First-principles data

Formula & Symmetry & Functional & Result \\
\hline
CuRbTe & No. 187 & hybrid DFT (HSE06) & computed least direct gap 1.65 eV; computed band gap with spin-orbit coupling 1.36 eV; computed least direct gap with spin-orbit coupling 1.49 eV \\
C8H24AlGe2P & No. 2 & hybrid DFT (HSE06) & computed least direct gap 5.04 eV; computed band gap with spin-orbit coupling 4.93 eV \\
WAmBaKO6 & No. 216 & hybrid DFT (HSE06) & computed least direct gap 2.21 eV \\
ZnH2Se2O8 & No. 14 & hybrid DFT (HSE06) & computed least direct gap 5.17 eV; computed band gap with spin-orbit coupling 5.17 eV \\